Calculated properties

Crystal; Symmetry; Theory; Energy by which the lowest altermagnetic ordering is favored over its best non-AM competitor [meV per magnetic atom]; Average altermagnetic (AM) splitting of opposite-spin bands [eV]; Maximum altermagnetic spin splitting [eV]
Cs2BeMn2Se4; #134; DFT (r2SCAN); 0.0; 0.085; 0.49
CoCrO(AsO4); #15; PBE+U; 1.7; 0.106; 0.49
lead nickelate; #62; PBE+U; 8.1; 0.021; 0.12
BeMnO2; Pna21; DFT (r2SCAN); 32.2; 0.013; 0.10